Simulation summary

crystal & symmetry & system & method & result \\
\hline
Mg3SeTe2 & I-4m2 & neutral magnesium vacancy (next to 2 Se and 2 Te), 30-atom supercell & LAK & calculated widest band gap in the vicinity of the Fermi level 1.414 eV; calculated occupied-unoccupied gap 1.321 eV \\
CaCuP & P6_3/mmc & neutral calcium vacancy, 24-site supercell, all Δμ = 0 relative to the elemental phases & PBEsol & defect formation enthalpy ΔHf 3.58 eV \\